Calculated properties

AFQMC on cohesion (against r2SCAN) gives wolframite-type MgWO4 (space group P2/c) a ΔE_coh (AFQMC − DFT) of -0.01 eV atom⁻¹.